Computed values

According to DFT-r2SCAN, TaIrAl (space group I4mm) has a calculated electronic band gap of 0.00 eV. At the DFT-r2SCAN level, Sc5TiAu6 (space group Immm) shows a Sc 3d PDOS per atom integrated over occupied states of 1.9, a Sc 3d-band center vs. EF (occupied states) of -2.43 eV, a Ti 3d PDOS per atom integrated over occupied states of 2.9, a Ti 3d-band center vs. EF (occupied states) of -1.08 eV, an Au 5d PDOS per atom integrated over occupied states of 9.6 and an Au 5d-band center vs. EF (occupied states) of -5.17 eV.